formula  symmetry  theory  result
Fe₇Pt₆  R3̄m, #166  r2SCAN meta-GGA  net magnetization 1.47 T; spin polarization at E_F -53 %
Rb₂PuCl₅  Pnma, #62  r2SCAN+rVV10  net magnetization 0.25 T